Simulation summary

Q: What does r2SCAN+rVV10 give for BaIBr (space group Pnma) (at 300 K)?
A: The lattice thermal conductivity within one 100 nm grain (a) is 0.97 W/(m K), the lattice thermal conductivity within one 100 nm grain (b) is 0.93 W/(m K) and the lattice thermal conductivity within one 100 nm grain (c) is 1.0 W/(m K).

Q: What does r2SCAN+rVV10 give for SrCa8As6 (space group R-3) (temperature: 600 K)?
A: The lattice thermal conductivity within one 100 nm grain (a) is 0.92 W/(m K), the lattice thermal conductivity within one 100 nm grain (b) is 0.92 W/(m K) and the lattice thermal conductivity within one 100 nm grain (c) is 1.1 W/(m K).

Task: estimate the r2SCAN result for Rh2O3(II)-type Ga2O3 (temperature: 600 K).
Answer: lattice thermal conductivity within one 100 nm grain (a) 4.0 W/(m K), lattice thermal conductivity within one 100 nm grain (b) 4.2 W/(m K) and lattice thermal conductivity within one 100 nm grain (c) 4.1 W/(m K)

Q: What does r2SCAN+U give for BiMn(BO3)2 (space group P-1) (temperature: 300 K)?
A: The lattice thermal conductivity within one 100 nm grain (a) is 3.8 W/(m K), the lattice thermal conductivity within one 100 nm grain (b) is 3.5 W/(m K) and the lattice thermal conductivity within one 100 nm grain (c) is 3.2 W/(m K).

Q: What does r2SCAN+rVV10 give for Ba3Sb2S7 (space group C2/c) (temperature: 600 K)?
A: The lattice thermal conductivity within one 100 nm grain (a) is 0.54 W/(m K), the lattice thermal conductivity within one 100 nm grain (b) is 0.53 W/(m K) and the lattice thermal conductivity within one 100 nm grain (c) is 0.57 W/(m K).

Task: estimate the r2SCAN result for IrP3O9 (space group P-1) (temperature: 300 K).
Answer: lattice thermal conductivity within one 100 nm grain (a) 3.8 W/(m K), lattice thermal conductivity within one 100 nm grain (b) 3.7 W/(m K) and lattice thermal conductivity within one 100 nm grain (c) 3.8 W/(m K)

Q: What does r2SCAN give for Ba3ZnRu2O9 (space group P-3m1) (temperature: 600 K)?
A: The lattice thermal conductivity within one 100 nm grain (a) is 2.1 W/(m K), the lattice thermal conductivity within one 100 nm grain (b) is 2.1 W/(m K) and the lattice thermal conductivity within one 100 nm grain (c) is 1.9 W/(m K).

Q: What does r2SCAN give for ScSnF7 (space group P21/c) (temperature: 300 K)?
A: The lattice thermal conductivity within one 100 nm grain (a) is 1.6 W/(m K), the lattice thermal conductivity within one 100 nm grain (b) is 1.9 W/(m K) and the lattice thermal conductivity within one 100 nm grain (c) is 1.8 W/(m K).